{"compound": "BaNCOI", "space_group": "No. 62", "system": "(0 0 1) surface, t_film = 5.9 Å", "method": "DFT-r2SCAN", "ionisation energy [eV]": 6.59}
{"compound": "intermetallic Ba2AuIn3Al4", "space_group": "No. 115", "system": "neutral missing Ba atom, 30-atom supercell, elemental reference states", "method": "PET-MAD-S 1.6 (machine-learned potential)", "defect formation enthalpy ΔHf [eV]": 3.32}
{"compound": "TaW2B4", "space_group": "Immm", "system": "(010) surface, 8.0 Å film", "method": "DFT-HSE06", "work function φ [eV]": 4.83}
{"compound": "NpB12 (neptunium boride)", "space_group": "No. 225", "system": "(0 0 1) surface, t_film = 11.1 Å", "method": "DFT (LDA)", "remark": "doubtful: it includes the strain energy of another functional's geometry", "surface formation energy [J m⁻²]": 4.16}